DFT results

At the DFT-r2SCAN level, the (001) surface of YGe in I41/amd (21.3 Å film) shows a surface energy per unit area of 0.98 J m-2. At the GAM level, the (001) surface of TiGe in Cmcm (12.8 Å film) shows a work function of 3.73 eV.